DFT results

compound & space group & system & functional & remark & result \\
\hline
Fe2Pd7 & Fmmm & spin-paired calculation & PBEsol & doubtful & energy relative to the ferromagnetically initialized state 1078 meV per Fe atom \\
Zn3Be2S4Se & I-4m2 & - & PBEsol & - & formation energy per atom -0.85 eV atom⁻¹ \\